Computed values

| crystal | case | functional | remark | result |
|---|---|---|---|---|
| (2×1) reconstruction of clean Si(001) | band of the bend of GeH bonded to Ge and two Si (2 modes per cell) at the reacting site after the step PH3(g) → PH2* + H* (at the two atoms of one dimer (bare Ge and bare Ge)), computational cell 2.4 nm² in area | r2SCAN+rVV10 | the product may have lower forms | intensity-weighted band centre (harmonic) 568 cm-1; harmonic freq. (deuterated, H → D) 405 cm-1 |
| α-cristobalite SiO2(101) with 4.9 single silanols per nm² | band of the O-H stretch of weakly hydrogen-bonded OH bonded to Si (the lower in wavenumber of 2 such; one mode per cell) at the reacting site after the step O-H* + MoOCl4 → O-MoOCl3* + HCl, 1.6 nm² cell | rev-vdW-DF2 | such values missed their lab check in r2SCAN+rVV10; the product may have lower forms | wave number (harmonic) 3521 cm-1 |